First-principles data

When Cl substituting for O (site 1 of 3) in a sheet of SnI2O6F2 (1 in 18) is calculated with HSE, the theoretical widest gap near the Fermi level is 1.802 eV, the theoretical gap between filled and empty levels is 1.802 eV, the net spin moment of the cell is 1 μB and the largest spin moment on one atom is 0.160 μB. We ran PET-MAD-S 1.6 (machine-learned potential) on Bi2Si3S9 (space group P63/m) and found that its formation energy is -0.6 eV per atom. We ran r²SCAN on a substitutional Cu impurity at the Mg site (Cu_{Mg}) (4-fold site) in Mg₂Ge₃O₈ (space group P6₃mc, no. 186) (on 1 of 4 sublattice sites) and found that its lattice constant a is 5.736 Å, its lattice constant c is 9.376 Å, its mean distance from the doped site to its 4 nearest neighbours is 1.961 Å and its change in volume per atom is 0.158 %. We ran r²SCAN on a substitutional Co impurity at the Cu site (Co_{Cu}) in La₅CuBi₃ (space group P6₃/mcm, no. 193) (on 1 of 4 sublattice sites) and found that its lattice constant a is 9.818 Å, its lattice constant c is 6.804 Å, its mean distance from the doped site to its 8 nearest neighbours is 3.080 Å and its change in volume per atom is 0.361 %. When a substitutional Lu impurity at the Pt site (Lu_{Pt}) in PtAg₃ (space group Pm3̄m, no. 221) (on 1 of 8 sublattice sites) is calculated with HSE (remark: doubtful: it includes the strain energy of another functional's geometry), the substitution energy is -0.5 eV. When the (11-20) surface of Ti2WMoC4 (space group R3m) (6.1 Å film) is calculated with LDA, the work function is 4.2 eV. When TiMoAl₂(010) surface (space group Imm2, no. 44) (t_film = 8.4 Å) is calculated with GGA-PBEsol, the density of states within about 0.2 eV of the Fermi level is 0.715 states/eV per atom. We ran HSE on Hf₄SbAs₂P(112̄0) surface (space group P6̄m2, no. 187) (t_film = 5.6 Å) (remark: doubtful: it includes the strain energy of another functional's geometry) and found that its surface energy is 1.5 J/m². When Ta₂RuPt (space group I4/mmm, no. 139) is calculated with GGA-PBEsol, the lowest optical phonon at the zone centre (negative if imaginary) is 111.6 cm⁻¹. We ran SOGGA on the (100) surface of RbMoPO5Cl (space group P4/nmm) (12.9 Å film) and found that its theoretical band gap is 0.6 eV. We ran PET-OMAD-S (machine-learned potential) on the (001) surface of Na3NbSe4 (space group I-43m) (18.4 Å film) and found that its surface energy is 0.2 J/m². We ran r²SCAN on In7N2PAs4 (space group Imm2) and found that its formation energy is -0.2 eV per atom. When Cd₂Hg₄SeS₅ (space group P1, no. 1) is calculated with SOGGA11, the volume is 29 Å³ per atom. We ran HSE on a neutral Sn-site vacancy (V_{Sn}) in LaAu₅Ga₂Sn (space group P4/mmm, no. 123) (supercell of 36 atoms) and found that its density of states within about 0.4 eV of the Fermi level is 0.308 states/eV per atom. When a 2D sheet of Sb₃AsSe₆ (space group P2₁/m, no. 11) (1L nanosheet) is calculated with r²SCAN+D4, the electron affinity is 4.3 eV. When a neutral Sc-site vacancy (V_{Sc}) (7-fold site) in Sc₃Ge₄ (space group Cmcm, no. 63) (Sc-rich case, periodic cell with 42 atoms) is calculated with GGA-PBEsol, the formation energy is 3.4 eV. When a substitutional La impurity at the Hf site (La_{Hf}) in Hf₃Zn₃N (space group Fd3̄m, no. 227) (on 1 of 12 sublattice sites) is calculated with r²SCAN, the lattice constant a is 12.07 Å, the mean distance from the doped site to its 2 nearest neighbours is 2.472 Å and the change in volume per atom is 3.343 %. We ran WC on the (110) surface of ZrIrCuAl (space group F-43m) (8.9 Å film) and found that its density of states within about 0.2 eV of the Fermi level is 0.610 states/eV per atom. We ran r²SCAN on Pt₂Ag₃ (space group P2/m, no. 10) and found that its lattice constant a is 6.966 Å, its lattice constant b is 2.803 Å and its lattice constant c is 8.684 Å. We ran r²SCAN on Sr₂Sc₂Bi₂S(100) surface (space group I4/mmm, no. 139) (t_film = 12.2 Å) and found that its mean distance to the nearest neighbour is 2.793 Å, its distance between the film's outermost nuclei is 10.25 Å and its shortest distance between two atoms is 2.429 Å. We ran GGA-PBEsol on K2LiAgSe2 (space group P-4m2) and found that its elastic Debye temperature is 226.8 K. We ran PET-MAD-S 1.6+D3(BJ) (machine-learned potential) on SrCaIn₂Al₂Te₈ (space group P422, no. 89) and found that its formation energy is -0.9 eV per atom. When NbMo3S7Se (space group Pm) is calculated with HSEsol (remark: doubtful), the density of states within about 0.4 eV of the Fermi level is 0.187 states/eV per atom. When Pd₃CuZn(001) surface (space group Cmcm, no. 63) (t_film = 8.1 Å) is calculated with r²SCAN, the work function is 4.9 eV.